First-principles data

r2SCAN+rVV10 predicts that amorphous Si64C20H8N8 at 2.433 g/cm³ (remark: a learned potential made the glass; this method failed its lab check; its conductivities tend to be low) has a κ_AF at 600 K of 0.877 W/(m·K).
r2SCAN+rVV10 gives amorphous silicon aluminum calcium oxynitride (Si0.62Al0.27Ca0.11O0.933N0.548) (remark: a learned potential made the glass) an optical dielectric constant of 3.10 and an ε(0) of 8.02.